DFT results

[PbCl(H2O)3]⁺(aq) (distorted seesaw, singlet) was studied in B3LYP-D4/C-PCM with no outer waters, where its Pb–Cl bond length equals 2.640 Å, its shortest Pb–O(aqua) bond length equals 2.508 Å and its longest Pb–OH2 bond length equals 2.623 Å.
[PbCl(OH)(H2O)2] in aqueous solution (seesaw, singlet) was studied in B3LYP-D4/C-PCM with no outer waters, where its Pb–Cl bond length equals 2.709 Å, its Pb–OH distance equals 2.243 Å, its shortest Pb–O(aqua) bond length equals 2.666 Å and its longest Pb–OH2 bond length equals 2.682 Å.